Task: estimate the PBE result for Y$_{3}$Sc$_{2}$InN$_{6}$ (Cm, No. 8).
Answer: hole mass (harmonic mean over directions) 0.583 m_e and energy of mixing from Sc5InN6 and Y5InN6 in the C2/m structure 38.85 meV/atom

Task: estimate the PBE result for ordered Zr$_{0.5}$Ti$_{0.5}$Si$_{0.5}$Ge$_{0.5}$ (P2$_{1}$/m, No. 11).
Answer: density of states within about 0.2 eV of the Fermi level 0.392 states/eV per atom

Q: What does PBE give for the (100) surface of MnP-type NiSi (Pnma) (10.4 Å film)?
A: The mean distance to the nearest neighbour is 2.285 Å, the distance between the film's outermost nuclei is 9.434 Å and the shortest distance between two atoms is 2.244 Å.

Q: What does revPBE give for a (100)-oriented SrAgCoAs$_{2}$ surface (P4/nmm, No. 129) (8.7 Å film) (remark: doubtful: it includes the strain energy of another functional's geometry)?
A: The surface energy is 0.69 J/m2.

Q: What does MACE-MPA-0 (machine-learned potential) give for ordered CsPbCl$_{1.5}$I$_{0.5}$Br (Pmm2, No. 25)?
A: The volume is 42.3 Å³/atom.

Q: What does PBEsol give for a substitutional Ni dopant (Ni$_{\mathrm{Au}}$) in hcp Au (1 in 36)?
A: The lattice constant a is 2.830 Å, the lattice constant c is 4.862 Å, the mean distance from the doped site to its 12 nearest neighbours is 2.828 Å and the change in volume per atom is -0.987 %.

Task: estimate the PBE result for a (001)-oriented YSc$_{2}$N$_{3}$ surface (Cmcm, No. 63) (9.3 Å film).
Answer: ionization energy 3.33 eV

Task: estimate the TPSS result for a neutral Hf vacancy in HfZrSe4 (I-4m2) (30-atom cell) (remark: doubtful).
Answer: net spin moment of the cell 0.004 μB

Task: estimate the r²SCAN result for the neutral Cu vacancy (V$_{\mathrm{Cu}}$) in SrCuSb (P6$_{3}$/mmc, No. 194) (24-atom cell, from the pure elements).
Answer: defect formation energy 0.25 eV

Task: estimate the PBEsol result for Va_Ti (q = 0) (site 2 of 2) in a sheet of BrClN₂Ti₂ (24-atom cell, chemical potentials of the pure elements).
Answer: defect formation energy 11.57 eV

Task: estimate the PET-OMat-S (machine-learned potential) result for a neutral Ge vacancy (site 5 of 5) in SiGe5N8 (Cc) (28-atom cell, from the pure elements).
Answer: defect formation energy 8.88 eV

Task: estimate the PBE result for GaAl$_{2}$ (Immm, No. 71).
Answer: lattice constant a 2.927 Å, lattice constant b 4.117 Å, lattice constant c 8.570 Å, density 3.978 g/cm³, mean distance to the nearest neighbour 2.843 Å and shortest distance between two atoms 2.843 Å

Task: estimate the PET-OMat-S+D3(BJ) (machine-learned potential) result for ordered W$_{0.5}$Mo$_{0.5}$S$_{2}$ (Cm, No. 8).
Answer: energy of formation -0.98 eV/atom

Task: estimate the MACE-MPA-0 (machine-learned potential) result for Si$_{4}$Ge$_{2}$CSn (P3m1, No. 156).
Answer: volume 20.5 Å³/atom

Q: What does PBE give for a (11$\bar{2}$0)-oriented Y$_{4}$CdAs$_{4}$S surface (R3m, No. 160) (4.5 Å film)?
A: The electron affinity is 3.98 eV.

Q: What does PBEsol give for a (100)-oriented TiSi surface (Cmmm, No. 65) (10.9 Å film)?
A: The work function is 3.90 eV.